Computed values

Compound; Space group; Case; expt.; Functional; Polycrystalline longitudinal sound velocity [km/s]; Transverse wave speed c_T in a polycrystalline solid [km/s]; θ_D from elastic constants [K]
NaCl-type ScBi; -; -; -; PET-OMAD-S (machine-learned potential); 3.617; 2.085; 232.2
ordered Sc0.5Al0.5N; R-3m, no. 166; strained +1.12% in shear between [0001] and [11-20]; -; PBEsol; 10.24; 6.137; 946.5
C; Fd-3m, no. 227; -; longitudinal speed of sound 17.5 km/s (diamond), transverse speed of sound 12.304 km/s (cubic, 0 K), Debye temperature 1860 K (diamond, 3-layer polytype, calorimetric, fitted where Cm = half of 3R); GFN1-xTB (tight binding); 18.36; 11.91; 2195
Zn-La compound ZnLa; Pm-3m, no. 221; in the MgLa lattice; -; MACE-MPA-0 (machine-learned potential); 3.152; 1.810; 190.2
molybdenum tungsten carbide MoWC; Pmn21, no. 31; -; -; r2SCAN; 6.530; 3.609; 517.1
La-Ir compound LaIr2; Fd-3m, no. 227; -; -; PET-OMAD-S (machine-learned potential); 4.002; 1.889; 238.3
fluorite-type ScH2; Fm-3m, no. 225; -; -; PET-OMAD-S (machine-learned potential); 7.654; 4.439; 710.7
fcc Cu; -; -; longitudinal speed of sound 4800 m/s (ultrasound), transverse speed of sound 2270 m/s, or 2.27 km/s (298 K, rolled), Debye temperature 315 K (3-layer polytype, calorimetric, Debye curve matched to heat capacity at half of 3R); EAM (force field); 4.753; 2.317; 340.3
InSb-I; -; under 2 GPa; "InSb (F-43m) at ambient pressure: longitudinal speed of sound 3.59 km/s (293 K), transverse speed of sound 1.91 km/s (293 K); InSb (zincblende, F-43m) at ambient pressure: Debye temperature 200 K (0 K)"; PET-OMAD-S (machine-learned potential); 3.590; 1.925; 199.4
AuCu3-type YIn3; Pm-3m, no. 221; in the YSn3 lattice; -; PET-MAD-S 1.6 (machine-learned potential); 3.258; 1.779; 199.5
ordered Zr0.75Ti0.25C; Pm-3m, no. 221; -; -; PBEsol; 8.584; 5.198; 744.7
rock-salt InN; -; -; InN (P63mc): Debye temperature 660 K (calorimetric, fit over narrow temperature range, heat capacity Debye fit); PBEsol; 6.112; 3.504; 498.6